Sc3Rh2In3 (P-62m), (10-10) face, 6.4 Å slab by r2SCAN+SOC -> vacuum work function 3.64 eV
BaRh2In, (10-10) slab, about 12 Å thick, orientation given in the ordered crystal's axes, with cobalt in place of the outermost rhodium by HSE12 (remark: doubtful) -> vacuum work function 3.00 eV
Ru3CoNi2 (Cm), (010) face, 5.2 Å slab by BEEF-vdW -> vacuum work function 4.80 eV
Mg3Y3AuCu2 (P-62m), (10-10) face, 6.4 Å slab by rev-vdW-DF2 -> vacuum work function 3.12 eV
Tl2RuCl2Br4 (C2/m), (001) face, 11.6 Å slab by DFT (PBEsol) -> vacuum work function 5.66 eV
MgIn2P2 (P63/mmc), (10-10) face, 6.8 Å slab by r2SCAN meta-GGA -> vacuum work function 5.02 eV
Mn2Co3Si (Cmmm), (010) face, 6.0 Å slab by r2SCAN meta-GGA (remark: doubtful) -> vacuum work function 4.71 eV
Mn3Fe3Ni4 (P4/mmm), (110) face, 3.5 Å slab by DFT (PBEsol) -> vacuum work function 4.56 eV
Ba3Mg2Zn (P4/mmm), (101) face, 11.7 Å slab by HSE06 hybrid DFT -> vacuum work function 2.59 eV
PdAg4Zn5 (P4/mmm), (101) face, 12.1 Å slab by r2SCAN+SOC -> vacuum work function 4.15 eV
Nb4W3, (0001) slab, ~13 Å slab cut parallel to {111} of the cubic parent structure, with Mo occupying the outermost W sites by DFT (PBEsol) -> vacuum work function 4.16 eV
MgLaCuGa2 (I-4m2), (100) face, 8.5 Å slab by WC -> vacuum work function 2.81 eV
Ni5SnAs2, (001) slab, about 11 Å thick, orientation given in the ordered crystal's axes, with antimony in place of the outermost arsenic by AM05 -> vacuum work function 4.45 eV
InSb2S4F, Mg substituting for Sb (5-fold site) in a sheet, 1 in 8 by DFT (PBEsol) (remark: doubtful) -> vacuum work function 5.76 eV
Sr2ZnAl3 (Cm), (010) face, 9.4 Å slab by r2SCAN meta-GGA -> vacuum work function 3.40 eV
TaMoSi (Pnma), (100) surface, 3.4 Å film by DFT (PBEsol) -> vacuum work function 3.95 eV
BaAs3 (P21/c), (010) surface, 3.9 Å film by rev-vdW-DF2 -> vacuum work function 3.91 eV
ZrMnRh2 (Fm-3m), (110) face, 6.6 Å slab by DFT (PBEsol) -> vacuum work function 4.43 eV
TiVCoAl, (110) slab, ≈8 Å thick, Al → Ga substitution at the outermost Al sites by r2SCAN meta-GGA (remark: doubtful) -> vacuum work function 4.33 eV
YbAg2Si2 (I4/mmm), (100) face, 4.1 Å slab by DFT (PBEsol) -> vacuum work function 4.07 eV
MgTi4InN2 (P-6m2), (11-20) surface, 6.1 Å film by r2SCAN meta-GGA -> vacuum work function 3.33 eV
LaIr2SnSb (P4/nmm), (100) face, 6.6 Å slab by HSE06 hybrid DFT -> vacuum work function 3.96 eV
Co2Pd2Ni (I4mm), (110) face, 5.5 Å slab by DFT (PBEsol) -> vacuum work function 4.97 eV
ZrAu3 (Pmmn), (100) surface, 4.8 Å film by HISS+SOC -> vacuum work function 4.60 eV
Sc5MoN6 (C2/m), (010) face, 14.0 Å slab by r2SCAN+SOC -> vacuum work function 2.55 eV
Sr2Ag, (101) slab, slab thickness of about 10 Å by optB88-vdW -> vacuum work function 2.70 eV
BaAuSn (P-6m2), (11-20) face, 9.8 Å slab by r2SCAN meta-GGA -> vacuum work function 3.41 eV
CaCl2-type platinum(IV) oxide, (110) face, 6.4 Å slab by DFT (PBEsol) -> vacuum work function 6.74 eV
vanadium(III) oxide (C2/m), (100) face, 14.9 Å slab by DFT (PBEsol) -> vacuum work function 5.05 eV [experiment: V2O3 (R-3c): work function 4.9 eV (average for clean surface)]
ZrRh2 (Pnma), (100) surface, 5.5 Å film by HSEsol -> vacuum work function 3.82 eV
CaNi2P4 (Fddd), (100) face, 6.4 Å slab by DFT-LDA -> vacuum work function 4.51 eV
BaIr2B2 (I4/mmm), (101) face, 7.4 Å slab by r2SCAN meta-GGA -> vacuum work function 4.24 eV